Calculated properties

We ran PBEsol (partly with r2SCAN force constants) + T-matrix and Boltzmann transport on F on C's site in 4H-SiC (space group P63mc) (4H polytype, hexagonal (h) C site, charge +1, F relaxed off the site, no free-carrier scattering, 1e20 defects/cm³, averaged over directions) (remark: the same calculation in r2SCAN missed its lab check on dopants that give free carriers; from a small supercell, whose images affect the defect strongly; rough, as an atom is too loosely held to be harmonic) and found that its κ$_{L}$ (300 K, defect mass perturbation only) is 412 W/m·K.
When Mn at an interstitial site in wurtzite aluminum nitride (space group P6$_{3}$mc, #186) (direction-averaged, defect charge +1, carrier-phonon scattering not included) is calculated with HSE06 (partly with r2SCAN force constants) + T-matrix and Boltzmann transport (remark: the same calculation in r2SCAN missed its lab check on dopants that give free carriers; the defect's scattering is probably a little low), the κ$_{ph}$ (T = 300 K, n$_{def}$ = 1 × 10¹⁷ cm⁻³) is 340 W/m·K, the lattice thermal conductivity at 300 K for a defect concentration of 1 × 10¹⁸ cm⁻³ is 336 W/m·K, the κ$_{L}$ at 300 K with 1 × 10¹⁹ defects/cm³ is 306 W/m·K, the 300 K lattice thermal conductivity at a defect density of 1E20 cm-3 is 181 W/m·K and the phononic thermal conductivity at 300 K with 1 × 10²¹ defects per cubic centimetre is 59.9 W/m·K.
When substitutional Te in cubic diamond (carbon) ([defect] = 1×10²⁰ cm⁻³, q = +2, ignoring scattering from mobile carriers) is calculated with r2SCAN + T-matrix and Boltzmann transport (remark: this method missed its lab check on dopants that give free carriers), the κ$_{L}$ (300 K, defect mass perturbation only) is 520 W/m·K and the LTC at 300 K with the defect modelled solely by changes in interatomic force constants is 926 W/m·K.
We ran r2SCAN + T-matrix and Boltzmann transport on Mg on Hf's site in monoclinic HfO2 (space group P21/c) (charge -2, no free-carrier scattering, 1e20 defects/cm³, averaged over directions) (remark: this method missed its lab check on dopants that give free carriers; the host's anharmonic force constants fit less well than usual) and found that its κ$_{L}$ (300 K, defect mass perturbation only) is 12.2 W/m·K.
We ran PBEsol (partly with r2SCAN force constants) + T-matrix and Boltzmann transport on Zn on Si's site in diamond cubic Si (space group Fd-3m) (neutral, 2 unpaired electrons) (remark: the same calculation in r2SCAN missed its lab check; leaves out scattering by the defect's spin or reorientation; rough, as its electronic state depends on the k-points) and found that its κ$_{ph}$ (T = 300 K, n$_{def}$ = 1 × 10¹⁷ cm⁻³) is 131 W/m·K, its lattice thermal conductivity at 300 K for a defect concentration of 1 × 10¹⁸ cm⁻³ is 127 W/m·K, its κ$_{L}$ at 300 K with 1 × 10¹⁹ defects/cm³ is 107 W/m·K and its 300 K lattice thermal conductivity at a defect density of 1E20 cm-3 is 61.9 W/m·K.
We ran r2SCAN + T-matrix and Boltzmann transport on Sb at the B position in cubic boron phosphide (charge state +1, 1 unpaired electron, free-carrier scattering neglected) (remark: this method missed its lab check on dopants that give free carriers; leaves out scattering by the defect's spin or reorientation) and found that its κ$_{ph}$ (T = 300 K, n$_{def}$ = 1 × 10¹⁷ cm⁻³) is 467 W/m·K, its lattice thermal conductivity at 300 K for a defect concentration of 1 × 10¹⁸ cm⁻³ is 439 W/m·K, its κ$_{L}$ at 300 K with 1 × 10¹⁹ defects/cm³ is 328 W/m·K and its 300 K lattice thermal conductivity at a defect density of 1E20 cm-3 is 131 W/m·K.
When C at the B position in c-boron arsenide (zero net charge, N↑ − N↓ = 1) is calculated with HSE06 (partly with r2SCAN force constants) + T-matrix and Boltzmann transport (remark: the same calculation in r2SCAN missed its lab check; leaves out scattering by the defect's spin or reorientation; rough, as its electronic state depends on the k-points; the force constants are rough), the κ$_{ph}$ (T = 300 K, n$_{def}$ = 1 × 10¹⁷ cm⁻³) is 1610 W/m·K, the lattice thermal conductivity at 300 K for a defect concentration of 1 × 10¹⁸ cm⁻³ is 1480 W/m·K, the κ$_{L}$ at 300 K with 1 × 10¹⁹ defects/cm³ is 864 W/m·K, the 300 K lattice thermal conductivity at a defect density of 1E20 cm-3 is 257 W/m·K and the phononic thermal conductivity at 300 K with 1 × 10²¹ defects per cubic centimetre is 89.1 W/m·K.
When As at the N position in hexagonal gallium nitride (orientation-averaged, 1E20 defects/cm3, defect charge +1 e, 1 unpaired e⁻, free-carrier scattering not included) is calculated with r2SCAN + T-matrix and Boltzmann transport (remark: this method missed its lab check on dopants that give free carriers; leaves out scattering by the defect's spin or reorientation; rough, as its electronic state depends on the k-points; sensitive to a small gap between the defect's levels), the κ$_{L}$ (300 K, defect mass perturbation only) is 170 W/m·K.
We ran PBEsol (partly with r2SCAN force constants) + T-matrix and Boltzmann transport on H at the O position in alpha-aluminum oxide (space group R$\bar{3}$c, #167) (charge state -1, off-site H (interstitial–vacancy-like), free-carrier scattering neglected, defect concentration 1×10²⁰ cm⁻³, directionally averaged) (remark: the same calculation in r2SCAN missed its lab check on dopants that give free carriers) and found that its κ$_{L}$ (300 K, defect mass perturbation only) is 36.1 W/m·K.
We ran HSE06 (partly with r2SCAN force constants) + Boltzmann transport (3- and 4-phonon scattering) on cubic indium(III) oxide (remark: not checked against measurements) and found that its isotopically pure lattice thermal conductivity at 300 K is 12.8 W/m·K.
We ran PBEsol (partly with r2SCAN force constants) + T-matrix and Boltzmann transport on Ni at the Si position in zinc-blende Ge$_{0.5}$Si$_{0.5}$ (space group F$\bar{4}$3m, #216) (ordered host, 1×10²⁰ defects per cm³ in charge state 0) (remark: the same calculation in r2SCAN missed its lab check; rough, as its electronic state depends on the k-points; the real, disordered material conducts heat much less well; the force constants are rough; sensitive to a small gap between the defect's levels) and found that its LTC at 300 K with a 20 nm boundary MFP is 6.46 W/m·K, its LTC at 300 K with a 100 nm boundary MFP is 11.6 W/m·K and its LTC at 300 K with a 1000 nm boundary MFP is 15.9 W/m·K.